DFT results

* Zn2AgZr (Cmcm): r²SCAN field gradient Vzz (Zr) 0.87 ×10²¹ V/m², field gradient's asymmetry (Zr) 0.62, quadrupole coupling size (Zr) 3.71 MHz, highest NQR line (Zr) 1.05 MHz, field gradient Vzz (Ag) 2.33 ×10²¹ V/m², field gradient's asymmetry (Ag) 0.58
* Ta4Ti2C3Sb3 (C2/c): r²SCAN field gradient Vzz (Ti) 0.78 ×10²¹ V/m², field gradient's asymmetry (Ti) 0.22, quadrupole coupling size (Ti) 4.68 MHz, highest NQR line (Ti) 0.998 MHz